DFT results

Ge (Fd-3m), ordered alloy with Be on 1 of 16 Ge sites, neutral Ge15Be cell of symmetry F-43m, in shear on (111) along [11-2], other stresses relaxed
functional: r2SCAN meta-GGA
distance between the Ge-Be neighbours that the load stretches most (at 38.5% shear strain): 2.441 Å
distance between the Ge-Be neighbours that the load stretches most (at 42% shear strain): 2.490 Å